| Crystal | Space group | System | Method | E<sub>form</sub> [eV] |
|---|---|---|---|---|
| Hf<sub>2</sub>MoN<sub>3</sub> | #187 | point defect Hf<sub>Mo</sub><sup>×</sup>, pure-element reservoirs, 48-atom supercell | GGA-PBEsol | -4.23 |
| Ti<sub>4</sub>Pt<sub>4</sub>Ge<sub>3</sub>Si | #8 | point defect Va<sub>Ti</sub><sup>×</sup> (site 1 of 4), pure-element reservoirs, 36-atom supercell | MACE-MPA-0 (machine-learned potential) | 2.75 |